Computed values

LAK on r2SCAN+rVV10 geometries gives γ-InSe (R3m) with N on 6.25% of the Se sites (1.1×10²¹ cm⁻³) (bulk layered crystal, periodic array of neutral dopants, site beside 3 In (in its layer's upper half, along z), at the undoped r2SCAN+rVV10 lattice, site symmetry 3m, no spin-orbit coupling) (remark: not checked against measurements; another form is close in energy, and other methods may prefer it; its carriers are neither clearly free nor bound; the valence band edge is ill-defined) a calculated N p in-gap level position (minority spin, mean) relative to the valence band maximum of 0.28 eV, a calculated bottom of the minority-spin N p level in the gap above the valence band edge of 0.01 eV, a calculated top of the minority-spin N p level in the gap above the valence band edge of 0.37 eV, an electron filling of the spin-minority N p-derived gap level of 0.0 % and a N site projection of the spin-minority N p-derived gap state of 44 %.